Task: estimate the r2SCAN + spin-orbit coupling result for electrons in Sr2GaTaO6 [I4/m].
Answer: thermopower S with 1e+18 carriers/cm³ at 900 K -791 μV K⁻¹, thermopower S with 1e+19 carriers/cm³ at 900 K -593 μV K⁻¹, thermopower S with 1e+20 carriers/cm³ at 900 K -396 μV K⁻¹ and thermopower S with 1e+21 carriers/cm³ at 900 K -211 μV K⁻¹

Task: estimate the HSE06 + spin-orbit coupling result for n-type conduction in monoclinic ScY3S6 [P21/m].
Answer: thermopower S with 1e+18 carriers/cm³ at 900 K -605 μV K⁻¹, thermopower S with 1e+19 carriers/cm³ at 900 K -407 μV K⁻¹, thermopower S with 1e+20 carriers/cm³ at 900 K -212 μV K⁻¹ and thermopower S with 1e+21 carriers/cm³ at 900 K -54 μV K⁻¹

Q: What does r2SCAN + spin-orbit coupling give for n-type conduction in orthorhombic ordered MgTe0.75S0.25 [Pmm2]?
A: The thermopower S with 1e+18 carriers/cm³ at 900 K is -484 μV K⁻¹, the thermopower S with 1e+19 carriers/cm³ at 900 K is -290 μV K⁻¹ and the thermopower S with 1e+20 carriers/cm³ at 900 K is -129 μV K⁻¹.

Task: estimate the r2SCAN + spin-orbit coupling result for holes in Mg2TiO4 [P4122] (remark: The holes are so heavy that they may hop rather than move in bands, which the calculation assumes).
Answer: thermopower S with 1e+18 carriers/cm³ at 900 K 874 μV K⁻¹, thermopower S with 1e+19 carriers/cm³ at 900 K 676 μV K⁻¹, thermopower S with 1e+20 carriers/cm³ at 900 K 478 μV K⁻¹ and thermopower S with 1e+21 carriers/cm³ at 900 K 280 μV K⁻¹

Task: estimate the r2SCAN + spin-orbit coupling result for n-type conduction in δ-YPS [Pnma].
Answer: thermopower S with 1e+18 carriers/cm³ at 900 K -553 μV K⁻¹, thermopower S with 1e+19 carriers/cm³ at 900 K -357 μV K⁻¹, thermopower S with 1e+20 carriers/cm³ at 900 K -175 μV K⁻¹ and thermopower S with 1e+21 carriers/cm³ at 900 K -56 μV K⁻¹

Q: What does r2SCAN + spin-orbit coupling give for p-type transport in tetragonal zinc germanium diarsenide (ZnGeAs2) [P-4m2] (remark: The undoped crystal's own electrons and holes change the coefficient by 10 μV/K or more up to 10²⁰ per cm³ at 300 K, up to 10²⁰ at 600 K and up to 10²⁰ at 900 K, and the second set's often at heavier doping and lower temperature too. Those values, of which some even have their sign reversed, hang on the overlap, and on giving electrons and holes the same relaxation time. r2SCAN can close a real gap)?
A: The thermopower S with 1e+18 carriers/cm³ at 900 K is -12 μV K⁻¹, the thermopower S with 1e+19 carriers/cm³ at 900 K is -6 μV K⁻¹, the thermopower S with 1e+20 carriers/cm³ at 900 K is 51 μV K⁻¹ and the thermopower S with 1e+21 carriers/cm³ at 900 K is 101 μV K⁻¹.

Q: What does r2SCAN + spin-orbit coupling give for n-type conduction in orthorhombic PbGaO4B [Pnma]?
A: The thermopower S with 1e+18 carriers/cm³ at 900 K is -744 μV K⁻¹, the thermopower S with 1e+19 carriers/cm³ at 900 K is -546 μV K⁻¹, the thermopower S with 1e+20 carriers/cm³ at 900 K is -348 μV K⁻¹ and the thermopower S with 1e+21 carriers/cm³ at 900 K is -154 μV K⁻¹.

Task: estimate the HSE06 + spin-orbit coupling result for electrons in YCuSeS [P3m1].
Answer: thermopower S with 1e+18 carriers/cm³ at 900 K -785 μV K⁻¹, thermopower S with 1e+19 carriers/cm³ at 900 K -586 μV K⁻¹, thermopower S with 1e+20 carriers/cm³ at 900 K -388 μV K⁻¹ and thermopower S with 1e+21 carriers/cm³ at 900 K -191 μV K⁻¹

Task: estimate the HSE06 + spin-orbit coupling result for p-type transport in orthorhombic BeZn3O4 [Pmn21].
Answer: thermopower S with 1e+18 carriers/cm³ at 900 K 797 μV K⁻¹, thermopower S with 1e+19 carriers/cm³ at 900 K 598 μV K⁻¹, thermopower S with 1e+20 carriers/cm³ at 900 K 402 μV K⁻¹ and thermopower S with 1e+21 carriers/cm³ at 900 K 218 μV K⁻¹

Q: What does HSE06 + spin-orbit coupling give for n-type conduction in monoclinic La4N2Se3 [C2/c]?
A: The thermopower S with 1e+18 carriers/cm³ at 900 K is -664 μV K⁻¹, the thermopower S with 1e+19 carriers/cm³ at 900 K is -466 μV K⁻¹, the thermopower S with 1e+20 carriers/cm³ at 900 K is -268 μV K⁻¹ and the thermopower S with 1e+21 carriers/cm³ at 900 K is -79 μV K⁻¹.

Task: estimate the r2SCAN + spin-orbit coupling result for p-type transport in cubic Rh3PrC [Pm-3m] (remark: The undoped crystal's own electrons and holes change the coefficient by 10 μV/K or more up to 10²¹ per cm³ at 300 K, up to 10²¹ at 600 K and up to 10²¹ at 900 K, and the second set's often at heavier doping and lower temperature too. Those values, of which some even have their sign reversed, hang on the overlap, and on giving electrons and holes the same relaxation time. r2SCAN can close a real gap. In the DFT code and without spin-orbit coupling, HSE06 gives these bands no gap).
Answer: thermopower S with 1e+18 carriers/cm³ at 900 K -13 μV K⁻¹, thermopower S with 1e+19 carriers/cm³ at 900 K -13 μV K⁻¹, thermopower S with 1e+20 carriers/cm³ at 900 K -12 μV K⁻¹ and thermopower S with 1e+21 carriers/cm³ at 900 K -1 μV K⁻¹

Q: What does r2SCAN + spin-orbit coupling give for n-type conduction in rhombohedral Cr2PbRb2O8 [R-3m]?
A: The thermopower S with 1e+18 carriers/cm³ at 900 K is -714 μV K⁻¹, the thermopower S with 1e+19 carriers/cm³ at 900 K is -516 μV K⁻¹, the thermopower S with 1e+20 carriers/cm³ at 900 K is -318 μV K⁻¹ and the thermopower S with 1e+21 carriers/cm³ at 900 K is -132 μV K⁻¹.

Q: What does HSE06 + spin-orbit coupling give for n-type conduction in triclinic palladium hexafluoroantimonate (PdSb2F12) [P-1] (remark: The electrons are so heavy that they may hop rather than move in bands, which the calculation assumes)?
A: The thermopower S with 1e+18 carriers/cm³ at 900 K is -792 μV K⁻¹, the thermopower S with 1e+19 carriers/cm³ at 900 K is -593 μV K⁻¹, the thermopower S with 1e+20 carriers/cm³ at 900 K is -394 μV K⁻¹ and the thermopower S with 1e+21 carriers/cm³ at 900 K is -189 μV K⁻¹.

Task: estimate the r2SCAN + spin-orbit coupling result for n-type conduction in rhombohedral boron subphosphide (B6P) [R-3m].
Answer: thermopower S with 1e+18 carriers/cm³ at 900 K -638 μV K⁻¹, thermopower S with 1e+19 carriers/cm³ at 900 K -440 μV K⁻¹, thermopower S with 1e+20 carriers/cm³ at 900 K -248 μV K⁻¹ and thermopower S with 1e+21 carriers/cm³ at 900 K -99 μV K⁻¹

Q: What does r2SCAN + spin-orbit coupling give for electrons in K2SbF5 [Cmcm]?
A: The thermopower S with 1e+18 carriers/cm³ at 900 K is -750 μV K⁻¹, the thermopower S with 1e+19 carriers/cm³ at 900 K is -552 μV K⁻¹, the thermopower S with 1e+20 carriers/cm³ at 900 K is -356 μV K⁻¹ and the thermopower S with 1e+21 carriers/cm³ at 900 K is -181 μV K⁻¹.

Task: estimate the r2SCAN + spin-orbit coupling result for n-type conduction in rhombohedral AlNb3P6O24 [R3] (remark: The electrons are so heavy that they may hop rather than move in bands, which the calculation assumes).
Answer: thermopower S with 1e+18 carriers/cm³ at 900 K -803 μV K⁻¹, thermopower S with 1e+19 carriers/cm³ at 900 K -605 μV K⁻¹, thermopower S with 1e+20 carriers/cm³ at 900 K -406 μV K⁻¹ and thermopower S with 1e+21 carriers/cm³ at 900 K -208 μV K⁻¹

Q: What does HSE06 + spin-orbit coupling give for n-type conduction in monoclinic In4P6N12S [Cm]?
A: The thermopower S with 1e+18 carriers/cm³ at 900 K is -738 μV K⁻¹, the thermopower S with 1e+19 carriers/cm³ at 900 K is -542 μV K⁻¹, the thermopower S with 1e+20 carriers/cm³ at 900 K is -346 μV K⁻¹ and the thermopower S with 1e+21 carriers/cm³ at 900 K is -157 μV K⁻¹.

Task: estimate the r2SCAN + spin-orbit coupling result for holes in Ba3CaSn2O6 [P-3m1].
Answer: thermopower S with 1e+18 carriers/cm³ at 900 K 638 μV K⁻¹, thermopower S with 1e+19 carriers/cm³ at 900 K 440 μV K⁻¹, thermopower S with 1e+20 carriers/cm³ at 900 K 249 μV K⁻¹ and thermopower S with 1e+21 carriers/cm³ at 900 K 94 μV K⁻¹

Task: estimate the r2SCAN + spin-orbit coupling result for n-type conduction in trigonal diindium sulfide (In2S) [P31m] (remark: The undoped crystal's own electrons and holes change the coefficient by 10 μV/K or more up to 10²⁰ per cm³ at 300 K, up to 10²⁰ at 600 K and up to 10²¹ at 900 K, and the second set's often at heavier doping and lower temperature too. Those values, of which some even have their sign reversed, hang on the overlap, and on giving electrons and holes the same relaxation time. r2SCAN can close a real gap. HSE06 gives these bands no gap).
Answer: thermopower S with 1e+18 carriers/cm³ at 900 K 44 μV K⁻¹, thermopower S with 1e+19 carriers/cm³ at 900 K 43 μV K⁻¹, thermopower S with 1e+20 carriers/cm³ at 900 K 30 μV K⁻¹ and thermopower S with 1e+21 carriers/cm³ at 900 K -77 μV K⁻¹

Task: estimate the HSE06 + spin-orbit coupling result for p-type transport in tetragonal ordered Cs0.5Li0.5Br [P4/nmm].
Answer: thermopower S with 1e+18 carriers/cm³ at 900 K 744 μV K⁻¹, thermopower S with 1e+19 carriers/cm³ at 900 K 546 μV K⁻¹, thermopower S with 1e+20 carriers/cm³ at 900 K 348 μV K⁻¹ and thermopower S with 1e+21 carriers/cm³ at 900 K 153 μV K⁻¹

Task: estimate the r2SCAN + spin-orbit coupling result for p-type transport in tetragonal ordered Hg0.5Cd0.25Zn0.25S [I-42m] (remark: The undoped crystal's own electrons and holes change the coefficient by 10 μV/K or more up to 10¹⁸ per cm³ at 900 K, and the second set's often at heavier doping and lower temperature too. Those values hang on the gap, and on giving electrons and holes the same relaxation time. r2SCAN usually makes a gap too narrow. HSE06 gives these bands a gap of 1.38 eV).
Answer: thermopower S with 1e+18 carriers/cm³ at 900 K 284 μV K⁻¹, thermopower S with 1e+19 carriers/cm³ at 900 K 521 μV K⁻¹, thermopower S with 1e+20 carriers/cm³ at 900 K 333 μV K⁻¹ and thermopower S with 1e+21 carriers/cm³ at 900 K 156 μV K⁻¹

Task: estimate the r2SCAN + spin-orbit coupling result for n-type conduction in tetragonal BaSe2S [P-421m].
Answer: thermopower S with 1e+18 carriers/cm³ at 900 K -636 μV K⁻¹, thermopower S with 1e+19 carriers/cm³ at 900 K -444 μV K⁻¹, thermopower S with 1e+20 carriers/cm³ at 900 K -255 μV K⁻¹ and thermopower S with 1e+21 carriers/cm³ at 900 K -119 μV K⁻¹

Q: What does r2SCAN + spin-orbit coupling give for n-type conduction in monoclinic Al2GaCu3Se6 [C2]?
A: The thermopower S with 1e+18 carriers/cm³ at 900 K is -398 μV K⁻¹, the thermopower S with 1e+19 carriers/cm³ at 900 K is -212 μV K⁻¹ and the thermopower S with 1e+20 carriers/cm³ at 900 K is -84 μV K⁻¹.

Task: estimate the HSE06 + spin-orbit coupling result for holes in MgTiNi2Sb2 [I-42d].
Answer: thermopower S with 1e+18 carriers/cm³ at 900 K 97 μV K⁻¹, thermopower S with 1e+19 carriers/cm³ at 900 K 298 μV K⁻¹, thermopower S with 1e+20 carriers/cm³ at 900 K 290 μV K⁻¹ and thermopower S with 1e+21 carriers/cm³ at 900 K 141 μV K⁻¹